formula; symmetry; case; theory; result; experiment
Li4Ca3Si2N6; P-1; -; DFT (PBEsol); density ρ 2.91 g cm⁻³; -
cobalt platinum tin selenide (CoPt4SnSe12); No. 12; -; r2SCAN meta-GGA; "density ρ 7.80 g cm⁻³; ΔE vs. competing phases 20 meV per atom; cohesive energy of the solid 3.81 eV per atom; N(E_F) 0.23 per eV per atom"; -
TlAs2O6; No. 162; -; r2SCAN meta-GGA; "density ρ 6.53 g cm⁻³; cohesive energy of the solid 4.00 eV per atom"; -
lithium iron chloride (LiFeCl4); No. 31; -; DFT (PBE); "density ρ 1.85 g cm⁻³; ΔE vs. competing phases -37 meV per atom; cohesive energy of the solid 3.22 eV per atom"; -
sodium tantalum niobium oxide (Na2TaNbO6); No. 146; -; r2SCAN meta-GGA; "density ρ 5.39 g cm⁻³; ΔE vs. competing phases 16 meV per atom; cohesive energy of the solid 6.16 eV per atom"; -
Pd3Tl intermetallic; No. 221; -; r2SCAN meta-GGA; "density ρ 13.12 g cm⁻³; ΔE vs. competing phases 35 meV per atom; cohesive energy of the solid 3.81 eV per atom; N(E_F) 0.86 per eV per atom"; -
YCuSb2; P4/nmm; no spin; r2SCAN meta-GGA; "density ρ 7.19 g cm⁻³; cohesive energy of the solid 3.98 eV per atom; N(E_F) 0.296 per eV per atom"; -
potassium silver oxide (KAgO2); No. 63; -; r2SCAN meta-GGA; "density ρ 3.95 g cm⁻³; ΔE vs. competing phases 9 meV per atom"; -
potassium molybdenum fluoride (KMoF4); No. 15; -; r2SCAN meta-GGA; "density ρ 3.70 g cm⁻³; ΔE vs. competing phases 38 meV per atom; cohesive energy of the solid 4.44 eV per atom"; -
Li5Ru4Rh6Si5; I4/mmm; -; r2SCAN meta-GGA; "density ρ 8.35 g cm⁻³; cohesive energy of the solid 5.11 eV per atom; N(E_F) 0.51 per eV per atom"; -
Pb2Fe(CN)6; No. 147; -; r2SCAN meta-GGA; "density ρ 4.27 g cm⁻³; ΔE vs. competing phases 195 meV per atom; cohesive energy of the solid 5.48 eV per atom"; -
Na2PdC2; P-3m1; -; r2SCAN meta-GGA; "density ρ 3.29 g cm⁻³; ΔE vs. competing phases 16 meV per atom"; -
potassium strontium uranium oxide (K4SrU3O12); No. 229; -; r2SCAN+rVV10; "density ρ 5.86 g cm⁻³; ΔE vs. competing phases -6 meV per atom; cohesive energy of the solid 5.96 eV per atom"; -
MgMn2Ni3Si3; Pnma; -; r2SCAN meta-GGA; "density ρ 5.69 g cm⁻³; ΔE vs. competing phases 42 meV per atom; cohesive energy of the solid 4.47 eV per atom; N(E_F) 0.46 per eV per atom"; -
α-NaFeO2; R-3m; -; r2SCAN+U; density ρ 4.33 g cm⁻³; NaFeO2 (phase not stated): density 4.05 g/cm³
vanadium oxide (V8O); No. 136; -; r2SCAN meta-GGA; "density ρ 6.31 g cm⁻³; ΔE vs. competing phases -31 meV per atom; cohesive energy of the solid 5.01 eV per atom; N(E_F) 0.81 per eV per atom"; -
Ta2BAs; No. 194; -; DFT (PBE); "density ρ 12.52 g cm⁻³; ΔE vs. competing phases 49 meV per atom; cohesive energy of the solid 7.01 eV per atom; N(E_F) 0.24 per eV per atom"; -
CoTeCl5F; P1; -; r2SCAN+U; "density ρ 3.04 g cm⁻³; ΔE vs. competing phases 74 meV per atom"; -
manganese chloride (MnCl3); No. 12; -; r2SCAN+rVV10; "density ρ 2.91 g cm⁻³; ΔE vs. competing phases -55 meV per atom; cohesive energy of the solid 3.26 eV per atom"; -
calcium manganese phosphide (CaMn2P2); No. 164; -; r2SCAN meta-GGA; "density ρ 3.61 g cm⁻³; ΔE vs. competing phases -143 meV per atom; cohesive energy of the solid 4.05 eV per atom"; -
rubidium yttrium chloride (RbY2Cl7); No. 65; -; r2SCAN meta-GGA; "density ρ 2.80 g cm⁻³; ΔE vs. competing phases 36 meV per atom; cohesive energy of the solid 4.38 eV per atom"; -
Eu2GeS4; No. 40; -; DFT (PBE); "density ρ 4.78 g cm⁻³; cohesive energy of the solid 4.23 eV per atom"; Eu2GeS4 (monoclinic): density 4.89 g/cm³ (calculated from X-ray cell)
La2Ni2Se; R-3m; -; r2SCAN+rVV10; "density ρ 6.88 g cm⁻³; ΔE vs. competing phases 27 meV per atom; cohesive energy of the solid 5.24 eV per atom; N(E_F) 0.84 per eV per atom"; -
potassium barium vanadium sulfide (KBaVS4); No. 11; -; DFT (PBE); "density ρ 2.84 g cm⁻³; ΔE vs. competing phases -53 meV per atom; cohesive energy of the solid 4.32 eV per atom"; -